r2SCAN+rVV10 run on antipolar orthorhombic (Pbca) ZrO2 with La on 6.25% of the cation sites and W on 3.12% of the cation sites, stress-free, one quasi-random Zr29La2WO64 cell finished: effective coordination number of La = 6.9, average first-shell bond length of La = 2.384 angstrom, effective coordination number of Zr = 6.7, average first-shell bond length of Zr = 2.151 angstrom, effective coordination number of W = 6.5, average first-shell bond length of W = 1.979 angstrom
optB88-vdW//rev-vdW-DF2 run on reaction TiCpCl3* → TiCpCl2* + Cl* on Al-terminated γ-TiAl(110) precovered with 5.8 C2H5 per nm², slab area 1.37 × 10⁻¹⁴ cm² per cell (remark: the same calculation in rev-vdW-DF2 missed its lab check on clean surfaces' barriers; the surface itself rearranges; the layer rearranges into a higher form than its reference, and a lower one may exist; may include a further rebuilding of the surface; a lower path, on which other bonds change too, may exist; it binds differently on the clean surface; the clean surface's value is doubtful) finished: transition-state destabilization relative to the clean surface, both energies referenced to the gas (positive = less stable) = 1.85 eV
RPBE on r2SCAN geometries run on W on Mo's site in amorphous Mo2C, mean over sites (remark: not checked against measurements; a learned potential made the glass) finished: substitutional formation energy referenced to bulk W and bulk Mo = 0.17 eV
HSE06 ΔSCF on r2SCAN geometries run on amorphous ternary oxide containing indium and gallium in a mole ratio of 1 to 2, O atom (neighbours Ga at 1.81 Å (which has 4 O), Ga at 1.87 Å (4 O), In at 2.20 Å (6 O)), undefected host, quenched structure no. 6 (remark: not checked against measurements; a learned potential made the glass) finished: O 1s XPS binding energy shift vs. the mean over O atoms in the defect-free film = 0.16 eV